Calculated properties

DFT-PBEsol gives neutral Zr on the Zn site (ZrZn) in orthorhombic ZrAgZnSn (space group #47) (32-atom cell, μi = μi(pure element)) a formation energy of 0.26 eV.
BEEF-vdW gives Cu at the Zn position (CuZn) (site 2 of 3) in zinc silicate-V (space group #74) (1 out of 8) (remark: doubtful: it includes the strain energy of another functional's geometry) a substitution energy of 2.18 eV.
SevenNet-0+D3(BJ) (machine-learned potential) gives monoclinic ZrSnO4(001) surface (space group #15) (film 7.6 angstroms in thickness) a surface energy of 1.36 J/m2.
DFT-PBEsol gives orthorhombic ordered MgS0.5Se0.5(100) surface (space group #59) (film 3.8 angstroms in thickness) a surface energy of 0.66 J/m2.
DFT-PBEsol gives the (100) surface of FrLiHgSe2 (space group I-4m2) (6.6 Å film) a surface energy of 0.41 J/m2.
DFT-PBEsol predicts that a neutral H interstitial in HfTiSi4 (space group Pmma) (48-atom cell, from the pure elements) has a formation energy of 0.94 eV.
DFT-r2SCAN predicts that tetragonal La3Pd2Si2N3 (space group #139) has a density of states within about 0.2 eV of the Fermi level of 0.374 states/eV per atom.
DFT (LDA) predicts that the (110) surface of VMn5Ga4 (space group P4/mmm) (4.0 Å film) (remark: doubtful) has a density of states within about 0.2 eV of the Fermi level of 0.882 states/eV per atom, a spin polarisation near the Fermi level of -47.67 % and a largest spin moment on one atom of 3.461 μB.